Simulation summary

| Crystal | Space group | Functional | Remark | Result | measured |
|---|---|---|---|---|---|
| NaLiZrF6 | P312, No. 149 | DFT (r2SCAN) | - | ρ 3.550 g/cm3; avg. NN distance rNN 2.049 Å; lattice constant a 5.176 Å; length of lattice vector c 4.742 Å; ⟨dNN⟩ (Zr site, 6-fold coordination) 2.026 Å | - |
| Hg2SiGe2 | Cm | DFT (r2SCAN) | - | ρ 7.761 g/cm3; avg. NN distance rNN 2.457 Å; lattice constant a 22.62 Å; unit cell dimension b 3.964 Å; length of lattice vector c 5.585 Å; β (conventional cell) 100.9 degrees | - |
| Cu3MnSe2S2 | Cmm2, No. 35 | DFT (r2SCAN) | - | ρ 4.693 g/cm3; avg. NN distance rNN 2.261 Å; lattice constant a 7.622 Å; unit cell dimension b 7.919 Å; length of lattice vector c 5.483 Å; ⟨dNN⟩ (Mn site, 10-fold coordination) 2.555 Å | - |
| Zn3As2 | R-3c, No. 167 | DFT (r2SCAN) | - | ρ 6.148 g/cm3; avg. NN distance rNN 2.469 Å; lattice constant a 6.375 Å; length of lattice vector c 15.93 Å; ⟨dNN⟩ (As site, 6-fold coordination) 2.586 Å | Zn3As2 (phase not stated): density = 5.528 g/cm³ (298 K) |
| La2NTeF | C2/m | DFT (r2SCAN) | - | ρ 6.195 g/cm3; avg. NN distance rNN 2.577 Å; lattice constant a 13.46 Å; unit cell dimension b 4.132 Å; length of lattice vector c 9.976 Å; β (conventional cell) 122.1 degrees | - |
| TaCu6Al5 | Cmmm | DFT (PBEsol) | - | ρ 7.245 g/cm3; avg. NN distance rNN 2.515 Å; lattice constant a 4.072 Å; unit cell dimension b 12.54 Å; length of lattice vector c 6.259 Å; ⟨dNN⟩ (Cu site, 14-fold coordination) 2.767 Å | - |
| Y2Ni5Si2 | P4/mmm | DFT (r2SCAN) | - | ρ 6.697 g/cm3; avg. NN distance rNN 2.433 Å; lattice constant a 3.989 Å; length of lattice vector c 8.218 Å; average distance from the Ni site to its first coordination shell 2.544 Å | - |
| YCd4 | Pmma, No. 51 | DFT (PBEsol) | - | ρ 8.019 g/cm3; avg. NN distance rNN 2.925 Å; lattice constant a 4.896 Å; unit cell dimension b 3.418 Å; length of lattice vector c 13.33 Å | - |
| Ge6TiTe8 | R-3, No. 148 | r2SCAN+rVV10 | - | ρ 5.423 g/cm3; avg. NN distance rNN 2.718 Å; lattice constant a 9.628 Å; length of lattice vector c 17.21 Å; ⟨dNN⟩ (Ti site, 6-fold coordination) 2.828 Å | - |
| Ba2Rh2Zn | C2/c | DFT (r2SCAN) | - | ρ 7.366 g/cm3; avg. NN distance rNN 2.806 Å; lattice constant a 10.31 Å; unit cell dimension b 6.073 Å; length of lattice vector c 8.065 Å; β (conventional cell) 102.9 degrees | - |
| Ba2IrHgN | P4/mmm | DFT (r2SCAN) | - | ρ 8.709 g/cm3; avg. NN distance rNN 2.627 Å; lattice constant a 5.857 Å; length of lattice vector c 3.788 Å; ⟨dNN⟩ (Ir site, 2-fold coordination) 1.894 Å | - |
| KLaHf2O6 | Amm2 | DFT (r2SCAN) | - | ρ 7.628 g/cm3; avg. NN distance rNN 2.187 Å; lattice constant a 8.237 Å; unit cell dimension b 5.768 Å; length of lattice vector c 5.782 Å; ⟨dNN⟩ (La site, 5-fold coordination) 2.642 Å | - |
| Au3Mg | I4/mmm | DFT (r2SCAN) | - | ρ 14.77 g/cm3; avg. NN distance rNN 2.896 Å; lattice constant a 4.096 Å; length of lattice vector c 8.249 Å; ⟨dNN⟩ (Mg site, 12-fold coordination) 2.903 Å | - |
| IrPtNi2Al4 | R-3m, No. 166 | DFT (r2SCAN) | - | ρ 9.794 g/cm3; avg. NN distance rNN 2.525 Å; lattice constant a 4.181 Å; length of lattice vector c 20.59 Å; ⟨dNN⟩ (Pt site, 8-fold coordination) 2.573 Å | - |
| Ta4AuC2Sb | P-6m2 | DFT (r2SCAN) | - | ρ 14.48 g/cm3; avg. NN distance rNN 2.367 Å; lattice constant a 3.272 Å; length of lattice vector c 13.20 Å; ⟨dNN⟩ (Sb site, 6-fold coordination) 2.880 Å | - |
| VMo2NbSe8 | P2/m, No. 10 | DFT (r2SCAN) | - | ρ 6.642 g/cm3; avg. NN distance rNN 2.508 Å; lattice constant a 6.360 Å; unit cell dimension b 3.375 Å; length of lattice vector c 11.27 Å; β (conventional cell) 90.54 degrees | - |
| Sc2CoAl | P4/mmm, No. 123 | DFT (PBEsol) | - | ρ 4.326 g/cm3; avg. NN distance rNN 2.746 Å; lattice constant a 3.170 Å; length of lattice vector c 6.714 Å; ⟨dNN⟩ (Al site, 14-fold coordination) 3.055 Å | - |
| Sn3O | R32 | DFT (PBEsol) | - | ρ 7.028 g/cm3; avg. NN distance rNN 2.319 Å; lattice constant a 6.230 Å; length of lattice vector c 31.39 Å; ⟨dNN⟩ (Sn site, 2-fold coordination) 2.594 Å | - |
| CsH2PO4 | Fdd2, No. 43 | hybrid DFT (HSE06) | - | ρ 3.163 g/cm3; avg. NN distance rNN 1.466 Å; lattice constant a 10.93 Å; unit cell dimension b 11.39 Å; length of lattice vector c 7.753 Å; ⟨dNN⟩ (Cs site, 8-fold coordination) 3.217 Å | CsH2PO4 (monoclinic, P21/m): density = 3.2 g/cm³ |
| Pb3GeO | Pm-3m | DFT (r2SCAN) | - | ρ 9.547 g/cm3; avg. NN distance rNN 2.696 Å; lattice constant a 4.980 Å; ⟨dNN⟩ (Ge site, 12-fold coordination) 3.522 Å | - |
| PtCd4 | Ccce | DFT (PBEsol) | doubtful | ρ 9.345 g/cm3 | - |
| Ga6AlNSb6 | Imm2, No. 44 | DFT (r2SCAN) | - | ρ 5.523 g/cm3; avg. NN distance rNN 2.450 Å; lattice constant a 4.161 Å; unit cell dimension b 29.57 Å; length of lattice vector c 5.815 Å; ⟨dNN⟩ (N site, 4-fold coordination) 2.132 Å | - |
| Mo3Co4Ni5 | P4/mmm, No. 123 | DFT (PBEsol) | - | ρ 9.934 g/cm3; avg. NN distance rNN 2.502 Å; lattice constant a 3.551 Å; length of lattice vector c 10.83 Å; ⟨dNN⟩ (Mo site, 12-fold coordination) 2.525 Å | - |
| In5N4As | R3m, No. 160 | DFT (r2SCAN) | - | ρ 6.596 g/cm3; avg. NN distance rNN 2.208 Å; lattice constant a 3.653 Å; length of lattice vector c 46.07 Å; ⟨dNN⟩ (As site, 4-fold coordination) 2.560 Å | - |